First-principles data

[r2SCAN] Be2O7V2 (space group C2/c): m*_DOS (electrons) = 11 m_e, conduction band effective density of states Nc at 300 K = 8.8e+20 per cm³, energy separation to the next conduction band = 0.00 eV, effective mass of a hole (m*h) = 3.2 m_e, hole DOS mass mdh = 5.4 m_e, valence band effective density of states Nv at 300 K = 3.2e+20 per cm³
[r2SCAN+U] CuFeO7V2 (space group C2): m*_DOS (electrons) = 9.4 m_e, conduction band effective density of states Nc at 300 K = 7.2e+20 per cm³, energy offset of the next same-spin conduction band = 0.01 eV, effective mass of a hole (m*h) = 19 m_e, hole DOS mass mdh = 14 m_e, valence band effective density of states Nv at 300 K = 1.4e+21 per cm³
[r2SCAN] HfAuAl (space group F-43m): m*_DOS (electrons) = 1.1 m_e, conduction band effective density of states Nc at 300 K = 2.7e+19 per cm³, energy separation to the next conduction band = 1.04 eV, effective mass of a hole (m*h) = 1.2 m_e, hole DOS mass mdh = 6.4 m_e, valence band effective density of states Nv at 300 K = 4.1e+20 per cm³
[r2SCAN+rVV10] Cd2Cs2MgTe4 (space group C2/m): m*_DOS (electrons) = 1.2 m_e, conduction band effective density of states Nc at 300 K = 3.3e+19 per cm³, energy separation to the next conduction band = 0.16 eV, effective mass of a hole (m*h) = 0.96 m_e, hole DOS mass mdh = 2.5 m_e, valence band effective density of states Nv at 300 K = 9.8e+19 per cm³
[r2SCAN+rVV10] Br3NSmTb (space group C2/m): m*_DOS (electrons) = 1.4 m_e, conduction band effective density of states Nc at 300 K = 4.4e+19 per cm³, energy separation to the next conduction band = 1.37 eV, effective mass of a hole (m*h) = 2.5 m_e, hole DOS mass mdh = 7.0 m_e, valence band effective density of states Nv at 300 K = 4.7e+20 per cm³
[r2SCAN] AlCuNa2P2 (space group Ibam): m*_DOS (electrons) = 1.1 m_e, conduction band effective density of states Nc at 300 K = 2.9e+19 per cm³, energy separation to the next conduction band = 0.31 eV, effective mass of a hole (m*h) = 0.54 m_e, hole DOS mass mdh = 0.78 m_e, valence band effective density of states Nv at 300 K = 1.7e+19 per cm³
[r2SCAN] Na3AgZr2Se6 (space group C2/m): m*_DOS (electrons) = 1.1 m_e, conduction band effective density of states Nc at 300 K = 2.7e+19 per cm³, energy separation to the next conduction band = 0.13 eV, effective mass of a hole (m*h) = 0.65 m_e, hole DOS mass mdh = 0.71 m_e, valence band effective density of states Nv at 300 K = 1.5e+19 per cm³
[r2SCAN+rVV10] C2CaF6O6S2 (space group R-3): m*_DOS (electrons) = 0.98 m_e, conduction band effective density of states Nc at 300 K = 2.4e+19 per cm³, energy separation to the next conduction band = 0.37 eV, effective mass of a hole (m*h) = 9.4 m_e, hole DOS mass mdh = 18 m_e, valence band effective density of states Nv at 300 K = 1.9e+21 per cm³
[r2SCAN] Ca2ZnMoO6 (space group R3): m*_DOS (electrons) = 15 m_e, conduction band effective density of states Nc at 300 K = 1.5e+21 per cm³, energy separation to the next conduction band = 0.05 eV, effective mass of a hole (m*h) = 2.3 m_e, hole DOS mass mdh = 7.5 m_e, valence band effective density of states Nv at 300 K = 5.1e+20 per cm³
[r2SCAN+rVV10] Bi3K3S8Zr (space group R-3m): m*_DOS (electrons) = 0.75 m_e, conduction band effective density of states Nc at 300 K = 1.6e+19 per cm³, energy separation to the next conduction band = 0.42 eV, effective mass of a hole (m*h) = 0.98 m_e, hole DOS mass mdh = 8.1 m_e, valence band effective density of states Nv at 300 K = 5.8e+20 per cm³
[r2SCAN+rVV10] LaCuTeSe (space group P21/c): m*_DOS (electrons) = 0.51 m_e, conduction band effective density of states Nc at 300 K = 9.1e+18 per cm³, energy separation to the next conduction band = 0.83 eV, effective mass of a hole (m*h) = 0.47 m_e, hole DOS mass mdh = 0.55 m_e, valence band effective density of states Nv at 300 K = 1e+19 per cm³
[r2SCAN] monoclinic Ba2BiO6Sb: m*_DOS (electrons) = 0.48 m_e, conduction band effective density of states Nc at 300 K = 8.3e+18 per cm³, energy separation to the next conduction band = 2.26 eV, effective mass of a hole (m*h) = 0.79 m_e, hole DOS mass mdh = 2.1 m_e, valence band effective density of states Nv at 300 K = 7.7e+19 per cm³